Calculations on the reaction N2H4 → NHNH2* + H* (dissociative adsorption) on pristine Ru(0001) surface (1.01 nm² surface cell) with RPBE//r²SCAN+rVV10 (remark: r2SCAN+rVV10 missed its lab check on barriers) yield an activation energy from the adsorbed state of 0.93 eV, an apparent barrier referenced to separated reactants of 0.16 eV and an activation energy for the back reaction of 1.53 eV. Calculations on solid Hf(C4H9Se)2(C5H5)2 (C4H9Se has SMILES CC(C)(C)[Se-]) (molecular crystal, space group P41212, 4 formula units per primitive cell, hypothetical packing copied from the Zr analogue) with rev-vdW-DF2 (remark: this method missed its lab check on differences between like compounds; this functional's sublimation energies depend on the pseudopotentials) yield a static-lattice sublimation energy of 141.6 kJ mol⁻¹, a subl. enthalpy (298 K) of 136.0 kJ mol⁻¹, a cohesive energy of the crystal relative to unrelaxed molecules of 152.7 kJ mol⁻¹ and a negative of the monomer deformation energy in the crystal (−E_def) of -11.1 kJ mol⁻¹. With scalar-relativistic LDA, we obtain for a single gas-phase pair of neutral V and Cu atoms (head-on impact, CM-frame energies, lowest electronic state obtained) (remark: not checked against measurements) a classical turning point at 1 eV of 1.638 Å, a classical turning point at 3 eV of 1.540 Å, a classical turning point at 10 eV of 1.363 Å, a classical turning point at 30 eV of 1.164 Å, a classical turning point at 100 eV of 0.929 Å and a classical turning point at 300 eV of 0.713 Å. With r²SCAN, we obtain for a free-standing [110] nanowire (d = 0.42 nm) of NbP [#109] (4-atom Nb2P2 repeat unit) (remark: not checked against measurements; the relaxation wasn't fully converged; magnetic here, unlike the bulk, perhaps spuriously) an energy per atom relative to the bulk crystal at 0 K of 1.864 eV/atom and an excess energy normalized by the nominal surface area at 0 K of 1.93 J/m^2.